crystal  functional  C-H bond length in the transition state (breaking bond) [Å]  ν‡ (magnitude of the imaginary frequency, fixed slab) [cm⁻¹]  q_Bader(ads) at the TS [e]  zero-point energy contribution to the forward activation barrier [eV]
H-transfer step from adsorbed CCHCCHCHO to the Ru(0001) surface, CCHCCHCHO* → CCHCCHCO* + H*  rev-vdW-DF2  1.53  695  -1.38  -0.16